Calculated properties

With LAK on r2SCAN geometries, we obtain for a Zn atom (bonded to 5 O; to 4 O without the defect; 2.58 Å from the defect) at interstitial H (charge -1; as a hydroxyl; nearest metals Zn at 2.3 Å, Ga at 2.5 Å, Zn at 2.6 Å, In at 2.8 Å and Zn at 2.9 Å) in amorphous In-Ga-Zn oxide (In:Ga:Zn = 4:2:3) (remark: such values missed their lab check; a learned potential made the glass; it may ionize in a larger cell; metals trap two of the electrons, and in HSE06 such forms are almost never as stable as charge +1; includes a lasting rearrangement of the glass) a C_Q (e²qQ/h) of ⁶⁷Zn of 9.6 MHz.

Calculations on a surface O atom (bonded to 2 Al, and to Ti of the adsorbate; accepting an H bond from O; 2.4 Å below the adsorbate-free surface's top heavy atom) beside intact adsorbed TiCl4 on a-Al2O3 functionalized with OH at 7.2 groups/nm² (coverage 0.90 per nm²) with PBEsol ΔSCF on r2SCAN+rVV10 geometries (remark: its lab check passed, but had no case like this; one small patch, and a learned potential made the glass; the surface is metastable, as it has a lower form) yield an E_B(O 1s) (adsorbate-free surface E_vac = 0, calibrated to one experimental line) of 536.09 eV and an O 1s relative binding energy (substrate line set to zero) of 0.05 eV.

With transition-state theory on optB88-vdW//r2SCAN+rVV10, we obtain for MoCl5 adsorbed on a full inhibitor layer of ethanol (bound by EtOH + OH* → C2H5O* + H2O; 5.6 per nm²) on native copper oxide modeled as Cu2O(100) with 5.6 bridging OH nm⁻² (1.43 nm² cell, gas at 10 Pa) (remark: not checked against measurements; the adsorbed precursor is ionized, so this holds only at about one per cell; with estimated vibrations) a common logarithm of the fraction of sites occupied by the intact molecule at equilibrium at 400 °C, disregarding reactions of -5.5.

With ωB97M-V/C-PCM//B3LYP-D4 with no outer waters, we obtain for the aqueous-phase complex formation equilibrium [Ga(H2O)6]³⁺ + C3H6NO2⁻ ⇄ [Ga(C3H7NO2)(OH)(H2O)4]²⁺ + H2O (ligand, in any protonation state: β-alaninate) (remark: the same calculation in ωB97M-V/SMD missed its lab check) a log₁₀ K_bind (25 °C) of 35.2.

Calculations on a surface Si atom (bonded to Si and 2 Ge, and to O of the adsorbate; 0.1 Å below the adsorbate-free surface's top heavy atom) beside reacted acetic acid (turned into C2H5O2 (with H from the slab, on Si)) on dimerized (100) surface of Si0.5Ge0.5 with (2×1) periodicity and one hydrogen atom adsorbed on each dimer atom (coverage 0.82 per nm²) with PBEsol ΔSCF on r2SCAN+rVV10 geometries (remark: one random arrangement of the alloy; other products may be lower) yield an E_B(Si 2p3/2) (adsorbate-free surface E_vac = 0, calibrated to one experimental line) of 104.82 eV and a Si 2p3/2 relative binding energy (substrate line set to zero) of 0.73 eV.

With r2SCAN+rVV10, we obtain for a single Ru adatom on Ru(0001) with a quarter monolayer of S (remark: this method missed its lab check on metal adatoms; functionals disagree on its spin; the added element's arrangement is assumed) an adsorption energy relative to the free atom (negative = bound) of -5.016 eV.

Calculations on an O vacancy holding two H (charge +1; as one H on metal and a hydroxyl; the missing O was bonded to 1 In and 2 Ga; nearest metals Ga at 2.0 Å, Ga at 2.2 Å, In at 2.3 Å, Zn at 2.9 Å and Zn at 3.0 Å) in glassy InGaZnO4 with HSE06 on r2SCAN geometries (remark: not checked against measurements; a learned potential made the glass; it may ionize in a larger cell; this form is never the stable one in HSE06) yield a square root of the second central moment of the full EPR spectrum due to In, Ga and H hyperfine interactions of 687.9 mT, a standard deviation of the full EPR spectrum due to In, Ga and H hyperfine splittings excluding the largest-contributing nucleus of 41.3 mT and an unpaired-spin participation ratio relative to the cell size (about 170 atoms) of 0.030.

With rev-vdW-DF2, we obtain for an ordered monolayer of the aminosilane C14H16F17NSi (O-H* + R-SiMe2(NMe2) → O-SiMe2R* + HNMe2, R = 1H,1H,2H,2H-perfluorodecyl) on silanol-terminated alpha-quartz SiO2(0001) (9.7 OH nm⁻², all geminal) (3.25 molecules per nm², 2 per cell) (remark: this kind of calculation missed its lab check; such tilts were far too large) an average cant angle of the tails, measured from the surface normal of 3 °.

With transition-state theory on rev-vdW-DF2//r2SCAN+rVV10, we obtain for the reaction Ru(tmm)(CO)3 → C7H5O3Ru* + H* (by C-H scission; Ru(tmm)(CO)3 = tricarbonyl(trimethylenemethane)ruthenium) at a full inhibitor layer of acetylacetone (enol) (bound by Hacac → C5H7O2* + ½ H2; 2.7 per nm²), less one molecule per cell, on bare (110) face of tungsten (1.48 nm² cell, gas at 10 Pa) (remark: not checked against measurements; assumes that the H is carried off; with estimated vibrations) a log10 of the site-normalised net rate (s⁻¹) at 150 °C, parallel reactions not considered of 4.2, a log10 of the site-normalised net rate (s⁻¹) at 250 °C, parallel reactions not considered of 4.2 and a log10 of the site-normalised net rate (s⁻¹) at 350 °C, parallel reactions not considered of 4.1.

Calculations on NiSi (Pnma) (MnP-type structure, axes b < a < c, in shear on (001) along [010], other stresses relaxed) with r²SCAN yield an elastic strain energy per atom at a shear strain of 1.4% of 0.9 meV atom⁻¹, an elastic strain energy per atom at a shear strain of 3.5% of 5.4 meV atom⁻¹, an elastic strain energy per atom at a shear strain of 7% of 20.9 meV atom⁻¹, an elastic strain energy per atom at a shear strain of 8.8% of 31.4 meV atom⁻¹, an elastic strain energy per atom at a shear strain of 9.9% of 38.6 meV atom⁻¹ and an elastic strain energy per atom at a shear strain of 10.5% of 42.6 meV atom⁻¹.

Calculations on Hf5CuPb3 (P63/mcm) (r2SCAN structure) with LAK yield a ρ₀λ product along a (constant mean free path approximation) of 36.8 ×10⁻¹⁶ Ω m², a ρλ along the c axis at constant λ of 9.59 ×10⁻¹⁶ Ω m² and a ρλ product (constant mean free path, from the direction-averaged conductivity) of 18.9 ×10⁻¹⁶ Ω m².

Calculations on the reaction Si-H* + hexyne → Si-(hexyne·H)* (hexyne = 3-hexyne) on Si(100)-(2×1), with one H on each dimer atom (1.18 nm² cell) with rev-vdW-DF2//r2SCAN+rVV10 (remark: r2SCAN+rVV10 missed its lab check on barriers; a higher saddle may lie on the way; an unconfirmed saddle) yield an activation energy from the adsorbed state of 1.12 eV and an apparent barrier (transition state vs. separated reactants) of 0.75 eV.

Calculations on Er-doped tetragonal (P42/nmc) Hf0.5Zr0.5O2 with Er on 6.25% of cation sites and compensating vacancies on 1.56% of O sites (clamped to the polar phase's (111) plane at +2% biaxial strain, in its own lowest orientation, one quasi-random Hf15Zr15Er2O63 cell) with r2SCAN+rVV10 (remark: the tetragonal cell is distorted, and is tetragonal only on average) yield a calculated density of 8.202 g/cm3 and an effective phonon frequency of the polar modes of 230 1/cm.

With harmonic transition-state theory on RPBE//rev-vdW-DF2, we obtain for the reaction Al(CH3CH(CH2)CH3)3F* → Al(CH3CH(CH2)CH3)2F* + CH3CH(CH2)CH3* on Al-terminated Al3Ta(110) (remark: the barrier may be too low, as DFT didn't follow the whole path) a log10(k_f/s⁻¹) at 200 °C of 6.2, a log10(k_f/s⁻¹) at 300 °C of 7.3, a log10(k_f/s⁻¹) at 400 °C of 8.1 and a log10(k_rev/s⁻¹) at 300 °C, per site at unit coverages of 4.1.

Calculations on an isolated Ru adatom on Ti(0001) (unreacted with the surface) with GGA-PBEsol (remark: the same calculation in r2SCAN+rVV10 missed its lab check; includes a change of the slab's own moment; the program warned about an electronic state; the slab's magnetism may be an artefact) yield an energy gain on adsorption of an isolated atom, E(slab) + E(free atom) − E(adatom/slab) of 7.96 eV.

Calculations on an O vacancy near the interface of monoclinic HfO2(001) on amorphous SiO2 (3.4 Å into the amorphous SiO2 from interface 1, at a site bonded to 2 Si) with HSE06 (remark: one site in one model; one charge is only metastable; this method missed its lab check; includes rebonding) yield an E_opt(-2→-1) above the valence-band top of monoclinic HfO2 of 3.72 eV, an E_relax after vertical transition (-2 → -1) of 2.03 eV and a configuration-coordinate difference ΔQ between the -1 and -2 charge states of 16.3 amu^½ Å.